crystal; symmetry; method; total magnetic moment per atom [μ_B/atom]
monoclinic Fe₅MnCoNi₅; Cm; DFT-r2SCAN; 1.95